optPBE-vdW predicts that B5P2AsBi2 (C2) has a volume per atom of 15 Å³/atom.
WC gives Zr3Ti3Zn2Si (P-62m) an E_f of -0.4 eV/atom.